compound & space group & case & functional & remark & result \\
\hline
argutite (germanium dioxide) & - & $\mathrm{Sb_{i}}$, at the global minimum of its migration energy profile & r2SCAN meta-GGA & a rival form or path lies close; not checked against measurements & relaxation volume at charge +3, Fermi level at the top of the valence band 31.9 Å³; relaxation volume for q = +3, E$_{F}$ at the CBM 56.6 Å³ \\
3C-gallium phosphide & - & $\mathrm{Co_{i}}$, at the global minimum of its migration energy profile & r2SCAN meta-GGA & a rival form or path lies close; not checked against measurements & relaxation volume at charge +1, Fermi level at the top of the valence band 6.3 Å³; relaxation volume for q = +1, E$_{F}$ at the CBM 3.2 Å³ \\
wurtzite zinc oxide & #186 & $\mathrm{Va_{Zn}}$-$\mathrm{S_{O}}$ pair, global-minimum configuration found for each charge state & HSE06 hybrid DFT & not checked against measurements & relaxation volume at charge -2, Fermi level at the top of the valence band 7.9 Å³; relaxation volume for q = -2, E$_{F}$ at the CBM 2.7 Å³; strain derivative of the defect formation energy, dE_f/dε, for biaxial tension in the (001) plane, q = -2, E$_{F}$ at the VBM -75 meV/%; strain sensitivity of the defect formation energy under [100] uniaxial tensile stress, signed minimum over orientations (q = -2, Fermi level at VBM) -24 meV/%; formation energy change per unit tensile strain under [100] uniaxial stress, highest value over orientations, q = -2, E$_{F}$ at the valence band maximum -20 meV/% \\
4H-silicon carbide & - & $\mathrm{Ge_{Si}}$-$\mathrm{B_{C}}$ pair, global-minimum configuration found for each charge state & HSE06 hybrid DFT & not checked against measurements & relaxation volume at charge -1, Fermi level at the top of the valence band 8.1 Å³; relaxation volume for q = -1, E$_{F}$ at the CBM 7.7 Å³; strain derivative of the defect formation energy, dE_f/dε, for biaxial tension in the (001) plane, q = -1, E$_{F}$ at the VBM -177 meV/%; strain sensitivity of the defect formation energy under [100] uniaxial tensile stress, signed minimum over orientations (q = -1, Fermi level at VBM) -73 meV/%; formation energy change per unit tensile strain under [100] uniaxial stress, highest value over orientations, q = -1, E$_{F}$ at the valence band maximum -68 meV/% \\
zinc-blende InP & F-43m & Be on In's site next to a vacancy of In, in the lowest form on its migration path & r2SCAN meta-GGA & the pair may not be bound; this method missed its lab check & relaxation volume at charge -4, Fermi level at the top of the valence band -39.7 Å³; relaxation volume for q = -4, E$_{F}$ at the CBM -94.5 Å³ \\
zinc-blende GaAs & F-43m & W on Ga's site, in its lowest form at each charge & DD-r²SCAN & the spin is unsure & relaxation volume in charge state 0 3.5 Å³; lower bound over defect orientations of the formation energy change per unit tensile biaxial strain in the (001) plane, defect charge 0 -26 meV/%; largest (most positive or least negative) strain derivative of the formation energy among defect orientations, (001) biaxial tension, q = 0 -3 meV/%; strain derivative of the defect formation energy for uniaxial stress along [110] (tensile strain positive), charge state 0, minimum over defect orientations -13 meV/%; strain sensitivity of the defect formation energy under [110] uniaxial tensile stress, signed maximum over orientations (q = 0) -1 meV/% \\
m-zirconia & - & $\mathrm{Ge_{Zr}}$-$\mathrm{Ge_{Zr}}$ pair, global-minimum configuration found for each charge state & HSE06 hybrid DFT & not checked against measurements & relaxation volume at charge -2, Fermi level at the top of the valence band 3.5 Å³; relaxation volume for q = -2, E$_{F}$ at the CBM 4.6 Å³; strain derivative of the defect formation energy, dE_f/dε, for biaxial tension in the (001) plane, q = -2, E$_{F}$ at the VBM 7 meV/%; formation energy strain slope, uniaxial tension ∥ [100], q = -2, E$_{F}$ − E$_{VBM}$ = 0 -59 meV/% \\
rock-salt magnesium oxide & - & $\mathrm{Ti_{Mg}}$-$\mathrm{F_{O}}$ pair, global-minimum configuration found for each charge state & HSE06 hybrid DFT & not checked against measurements & relaxation volume in charge state 0 8.2 Å³ \\
zinc-blende boron nitride & - & $\mathrm{Si_{B}}$-$\mathrm{C_{N}}$ pair, global-minimum configuration found for each charge state & HSE06 hybrid DFT & not checked against measurements & relaxation volume in charge state 0 8.4 Å³; formation energy sensitivity to equibiaxial tensile strain in the (001) plane for the defect with charge 0, ∂E$_{form}$/∂ε -332 meV/%; strain derivative of the defect formation energy for uniaxial stress along [110] (tensile strain positive), charge state 0, minimum over defect orientations -170 meV/%; strain sensitivity of the defect formation energy under [110] uniaxial tensile stress, signed maximum over orientations (q = 0) -165 meV/% \\
wurtzite beryllium oxide & #186 & $\mathrm{Va_{Be}}$-$\mathrm{Li_{Be}}$ pair, global-minimum configuration found for each charge state & r2SCAN meta-GGA & not checked against measurements & relaxation volume at charge -1, Fermi level at the top of the valence band 7.2 Å³; relaxation volume for q = -1, E$_{F}$ at the CBM -0.7 Å³; strain derivative of the defect formation energy, dE_f/dε, for biaxial tension in the (001) plane, q = -1, E$_{F}$ at the VBM -264 meV/%; strain sensitivity of the defect formation energy under [100] uniaxial tensile stress, signed minimum over orientations (q = -1, Fermi level at VBM) -129 meV/%; formation energy change per unit tensile strain under [100] uniaxial stress, highest value over orientations, q = -1, E$_{F}$ at the valence band maximum -85 meV/% \\
monoclinic hafnium oxide & #14 & $\mathrm{Sc_{Hf}}$-$\mathrm{F_{O}}$ pair, global-minimum configuration found for each charge state & HSEsol & not checked against measurements & relaxation volume at charge +1, Fermi level at the top of the valence band -0.5 Å³; relaxation volume for q = +1, E$_{F}$ at the CBM 1.4 Å³ \\
zinc-blende ZnSe & F-43m & Sc on Zn's site, in its lowest form at each charge & DD-r²SCAN & not checked against measurements & relaxation volume at charge +1, Fermi level at the top of the valence band 14.6 Å³; relaxation volume for q = +1, E$_{F}$ at the CBM 25.8 Å³; strain derivative of the defect formation energy, dE_f/dε, for biaxial tension in the (001) plane, q = +1, E$_{F}$ at the VBM -50 meV/%; formation energy strain slope, uniaxial tension ∥ [110], q = +1, E$_{F}$ − E$_{VBM}$ = 0 -25 meV/% \\
fluorite calcium fluoride & - & $\mathrm{Va_{F}}$-$\mathrm{La_{Ca}}$ pair, global-minimum configuration found for each charge state & r2SCAN meta-GGA & not checked against measurements & relaxation volume in charge state 0 13.4 Å³; formation energy sensitivity to equibiaxial tensile strain in the (001) plane for the defect with charge 0, ∂E$_{form}$/∂ε -108 meV/%; strain derivative of the defect formation energy for uniaxial stress along [110] (tensile strain positive), charge state 0, minimum over defect orientations -31 meV/%; strain sensitivity of the defect formation energy under [110] uniaxial tensile stress, signed maximum over orientations (q = 0) -27 meV/% \\
carbon & #227 & $\mathrm{Si_{C}}$-$\mathrm{Be_{C}}$ pair, global-minimum configuration found for each charge state & r2SCAN meta-GGA & - & relaxation volume in charge state 0 8.9 Å³; formation energy sensitivity to equibiaxial tensile strain in the (001) plane for the defect with charge 0, ∂E$_{form}$/∂ε -448 meV/%; strain derivative of the defect formation energy for uniaxial stress along [110] (tensile strain positive), charge state 0, minimum over defect orientations -345 meV/%; strain sensitivity of the defect formation energy under [110] uniaxial tensile stress, signed maximum over orientations (q = 0) -97 meV/% \\
rhombohedral LaAlO3 & R-3c & Ca on La's site, in its lowest form at each charge & HSEsol & rough, as the host's stress is far from linear; not checked against measurements & relaxation volume at charge -1, Fermi level at the top of the valence band -1.9 Å³; relaxation volume for q = -1, E$_{F}$ at the CBM -0.1 Å³; strain derivative of the defect formation energy, dE_f/dε, for biaxial tension in the (001) plane, q = -1, E$_{F}$ at the VBM 43 meV/%; formation energy strain slope, uniaxial tension ∥ [100], q = -1, E$_{F}$ − E$_{VBM}$ = 0 8 meV/% \\
wurtzite GaN & P63mc & Li on Ga's site next to interstitial Li, in its lowest form at each charge & DD-r²SCAN & not checked against measurements & relaxation volume in charge state 0 5.7 Å³; formation energy sensitivity to equibiaxial tensile strain in the (001) plane for the defect with charge 0, ∂E$_{form}$/∂ε -158 meV/%; strain derivative of the defect formation energy for uniaxial stress along [100] (tensile strain positive), charge state 0, minimum over defect orientations -61 meV/%; strain sensitivity of the defect formation energy under [100] uniaxial tensile stress, signed maximum over orientations (q = 0) -37 meV/% \\
wurtzite AlN & P63mc & C on N's site next to Ga on Al's site, in its lowest form at each charge & HSE06 hybrid DFT & not checked against measurements & relaxation volume at charge +1, Fermi level at the top of the valence band 6.3 Å³; relaxation volume for q = +1, E$_{F}$ at the CBM 13.3 Å³; strain derivative of the defect formation energy, dE_f/dε, for biaxial tension in the (001) plane, q = +1, E$_{F}$ at the VBM -51 meV/%; strain sensitivity of the defect formation energy under [100] uniaxial tensile stress, signed minimum over orientations (q = +1, Fermi level at VBM) -54 meV/%; formation energy change per unit tensile strain under [100] uniaxial stress, highest value over orientations, q = +1, E$_{F}$ at the valence band maximum 3 meV/% \\
zinc-blende aluminum arsenide & #216 & $\mathrm{Va_{As}}$-$\mathrm{Be_{Al}}$ pair, global-minimum configuration found for each charge state & r2SCAN meta-GGA & not checked against measurements & relaxation volume in charge state 0 -21.3 Å³; formation energy sensitivity to equibiaxial tensile strain in the (001) plane for the defect with charge 0, ∂E$_{form}$/∂ε 106 meV/%; strain derivative of the defect formation energy for uniaxial stress along [110] (tensile strain positive), charge state 0, minimum over defect orientations 19 meV/%; strain sensitivity of the defect formation energy under [110] uniaxial tensile stress, signed maximum over orientations (q = 0) 85 meV/% \\
diniobium nitride & #162 & oxygen trapped by the nitrogen vacancy, lowest-energy N site, O coordinated to 6 Nb & r2SCAN meta-GGA & rough, from a coarse k-mesh & relaxation volume 0.2 Å³ \\
c-silicon & - & $\mathrm{Ga_{Si}}$-$\mathrm{Au_{Si}}$ pair, global-minimum configuration found for each charge state & DD-r²SCAN & - & relaxation volume at charge -1, Fermi level at the top of the valence band 6.1 Å³; relaxation volume for q = -1, E$_{F}$ at the CBM 8.8 Å³; minimum dE_f/dε over defect orientations for biaxial tensile strain in the (001) plane, q = -1, E$_{F}$ at the VBM -96 meV/%; (dE_f/dε_∥)_max over orientations, (001) biaxial strain, tension positive, q = -1, E$_{F}$ = E$_{VBM}$ -24 meV/%; strain sensitivity of the defect formation energy under [110] uniaxial tensile stress, signed minimum over orientations (q = -1, Fermi level at VBM) -121 meV/%; formation energy change per unit tensile strain under [110] uniaxial stress, highest value over orientations, q = -1, E$_{F}$ at the valence band maximum 31 meV/% \\
zircon-type ZrSiO$_{4}$ & - & $\mathrm{F_{i}}$, at the global minimum of its migration energy profile & HSE06 hybrid DFT & a rival form or path lies close; not checked against measurements & relaxation volume at charge +1, Fermi level at the top of the valence band 8.9 Å³; relaxation volume for q = +1, E$_{F}$ at the CBM 13.3 Å³ \\
zircon-type hafnium silicate & - & $\mathrm{F_{O}}$-$\mathrm{B_{Si}}$ pair, global-minimum configuration found for each charge state & HSE06 hybrid DFT & not checked against measurements & relaxation volume at charge +1, Fermi level at the top of the valence band -2.0 Å³; relaxation volume for q = +1, E$_{F}$ at the CBM 2.0 Å³ \\
rutile tin dioxide & #136 & $\mathrm{Zn_{Sn}}$-$\mathrm{F_{O}}$ pair, global-minimum configuration found for each charge state & HSEsol & not checked against measurements & relaxation volume at charge -1, Fermi level at the top of the valence band 1.4 Å³; relaxation volume for q = -1, E$_{F}$ at the CBM -7.1 Å³; strain derivative of the defect formation energy, dE_f/dε, for biaxial tension in the (001) plane, q = -1, E$_{F}$ at the VBM -40 meV/%; formation energy strain slope, uniaxial tension ∥ [100], q = -1, E$_{F}$ − E$_{VBM}$ = 0 -8 meV/% \\
quartz (silica) & #154 & $\mathrm{Va_{Si}}$-$\mathrm{P_{Si}}$ pair, global-minimum configuration found for each charge state & DD-r²SCAN & depends on the cell's size; not checked against measurements & relaxation volume at charge +1, Fermi level at the top of the valence band -16.0 Å³; relaxation volume for q = +1, E$_{F}$ at the CBM 4.7 Å³ \\
niobium nitride & #187 & interstitial fluorine ($\mathrm{F_{i}}$) diffusion, highest-lying saddle configuration for diffusion in 3D, fluorine neighboured by 4 Nb and 3 N, host nitrogen dislodged from lattice sites & r2SCAN meta-GGA & rough, from a coarse k-mesh & relaxation volume 11.6 Å³ \\
cubic Y2O3 & Ia-3 & Ge on Y's site next to interstitial H, in its lowest form at each charge & r2SCAN meta-GGA & not checked against measurements & relaxation volume in charge state 0 7.0 Å³; lower bound over defect orientations of the formation energy change per unit tensile biaxial strain in the (001) plane, defect charge 0 -92 meV/%; largest (most positive or least negative) strain derivative of the formation energy among defect orientations, (001) biaxial tension, q = 0 -16 meV/%; strain derivative of the defect formation energy for uniaxial stress along [110] (tensile strain positive), charge state 0, minimum over defect orientations -41 meV/%; strain sensitivity of the defect formation energy under [110] uniaxial tensile stress, signed maximum over orientations (q = 0) 9 meV/% \\
alpha-alumina & #167 & $\mathrm{Zr_{Al}}$-$\mathrm{C_{O}}$ pair, global-minimum configuration found for each charge state & DD-r²SCAN & not checked against measurements & relaxation volume at charge -1, Fermi level at the top of the valence band 17.6 Å³; relaxation volume for q = -1, E$_{F}$ at the CBM 9.5 Å³; strain derivative of the defect formation energy, dE_f/dε, for biaxial tension in the (001) plane, q = -1, E$_{F}$ at the VBM -617 meV/%; strain sensitivity of the defect formation energy under [100] uniaxial tensile stress, signed minimum over orientations (q = -1, Fermi level at VBM) -228 meV/%; formation energy change per unit tensile strain under [100] uniaxial stress, highest value over orientations, q = -1, E$_{F}$ at the valence band maximum -207 meV/% \\
hcp cobalt & #194 & vacancy complexed with substitutional vanadium, at the global minimum of its migration energy profile & DFT (PBEsol) & a rival form or path lies close; the same calculation in RPBE missed its lab check & relaxation volume -2.9 Å³ \\
Ta5N6 & P63/mcm & interstitial C, most stable site, C takes a site of N and pushes that atom out, C next to 1 N, host N displaced off the lattice sites & r2SCAN meta-GGA & the real crystal is probably full of vacancies, unlike this ideal one; rough, from a coarse k-mesh & relaxation volume 7.1 Å³ \\
bixbyite scandium oxide & - & $\mathrm{Va_{Sc}}$-$\mathrm{In_{Sc}}$ pair, at the global minimum of its migration energy profile & r2SCAN meta-GGA & a rival form or path lies close; not checked against measurements & relaxation volume at charge -3, Fermi level at the top of the valence band 12.9 Å³; relaxation volume for q = -3, E$_{F}$ at the CBM 9.0 Å³ \\
HZO & #7 & $\mathrm{Ta_{Hf}}$-$\mathrm{N_{O}}$ pair, atomically ordered alloy, global-minimum geometry for each charge state q & r2SCAN meta-GGA & not checked against measurements & relaxation volume at charge -1, Fermi level at the top of the valence band 1.4 Å³; relaxation volume for q = -1, E$_{F}$ at the CBM -0.7 Å³ \\
zinc-blende ZnS & #216 & $\mathrm{In_{i}}$, at the global minimum of its migration energy profile & HSE06 hybrid DFT & a rival form or path lies close; not checked against measurements & relaxation volume at charge +1, Fermi level at the top of the valence band 32.7 Å³; relaxation volume for q = +1, E$_{F}$ at the CBM 42.8 Å³ \\